Simulation summary

Formula, Theory, net change in energy since the start [eV]
"Si: the Si(001) surface with 1 B and 3 Ge added, and 1 Si removed, structure af104d", PBEsol, -1.71